Computed values

* interstitial H in amorphous In-Ga-Zn oxide (In:Ga:Zn = 5:1:3), 168-atom sample no. 4: r²SCAN + transition-state theory (remark: a learned potential made the glass; not checked against measurements) ratio of the proton's diffusivity to the deuteron's (at 100 °C) 4.1, ratio of the proton's diffusivity to the deuteron's (at 200 °C) 2.9, ratio of the proton's diffusivity to the deuteron's (at 300 °C) 2.3, ratio of the proton's diffusivity to the deuteron's (at 400 °C) 2.0
* interstitial H in amorphous In-Ga-Zn-O with an In:Ga:Zn atomic ratio of 2:3:1, N = 174 atoms, sample 5: r²SCAN + transition-state theory (remark: a learned potential made the glass; not checked against measurements) ratio of the proton's diffusivity to the deuteron's (at 100 °C) 2.0, ratio of the proton's diffusivity to the deuteron's (at 200 °C) 1.8, ratio of the proton's diffusivity to the deuteron's (at 300 °C) 1.7, ratio of the proton's diffusivity to the deuteron's (at 400 °C) 1.6